Simulation summary

compound	system	functional	remark	result
Si3N4(10-10) (β phase, clean starting surface, 2.3 replacements nm⁻², each 2 N by 3 O)	simulation cell with a 1.32 nm² cross-section parallel to the surface	r2SCAN+rVV10	a rebuilt layer, which a real surface needn't reach; from a provisional projection	ICOHP(O-Si), mean for added O bonded to 2 Si -8.27 eV; average O–Si ICOBI of added O atoms coordinated to 2 Si 0.73
4H-SiC(0001), with one H on each top Si atom, after adsorbing 12.2 O per nm²	simulation cell with a 0.98 nm² cross-section parallel to the surface	r2SCAN+rVV10	a rebuilt layer, which a real surface needn't reach; from a provisional projection; on the hexagonally stacked one of this polytype's two terraces	average per-bond O–Si ICOHP of introduced oxygen (coordinated by 2 Si, at least one exceeding its height by more than 0.6 Å) -8.95 eV; ICOBI_avg(O–Si) for introduced O bound to 2 Si (the highest of them more than 0.6 Å above that O) 0.76